Calculated properties

| compound | case | functional | remark | result |
|---|---|---|---|---|
| Cu(111) (clean surface) | reaction Ru(C6H6)(chd) → C12H13Ru* + H* (by C-H scission; Ru(C6H6)(chd) = (benzene)(1,3-cyclohexadiene)ruthenium) at a full inhibitor layer of aniline (bound by aniline → C6H6N* + ½ H2; 5.4 per nm²), 10 Pa gas pressure, 1.48 nm² cell | transition-state theory on r²SCAN+rVV10 | not checked against measurements; a surface atom is drawn up, over an unknown barrier; from a constrained structure, not a true saddle; with estimated vibrations | Arrhenius activation energy of the reaction from the adsorbed state (250 °C) 3.31 eV; log10 of the prefactor of the reaction from the adsorbed state in s⁻¹ (250 °C) 13.5; log10 of the rate constant of the reaction from the adsorbed state in s⁻¹ (250 °C) -18.4; log10 of the reaction probability per collision (250 °C) -32.8 |
| amorphous HfO2 with an OH density of 6.7 nm⁻², functionalized through Ru(chd)(CO)3 → Ru(chd)(CO)2* + CO, chd = cyclohexadiene | reaction Ru(chd)(CO)2* + H2 → Ru(chd)(CO)2(H2) (which leaves the surface), 10 Pa gas pressure, 1.19 nm² cell | transition-state theory on ωB97M-V//r²SCAN+rVV10 | not checked against measurements; one patch of a glass that a learned potential made | Arrhenius activation energy of the reaction from the adsorbed state (250 °C) 0.54 eV; log10 of the rate constant of the reaction from the adsorbed state in s⁻¹ (250 °C) 7.0; log10 of the reverse rate constant in s⁻¹ (250 °C) 8.6; Arrhenius activation energy of desorption of the gaseous product (250 °C) 0.83 eV; log10 of the rate constant of desorption of the gaseous product in s⁻¹ (250 °C) 9.7; log10 of the reaction probability per collision (250 °C) -5.9 |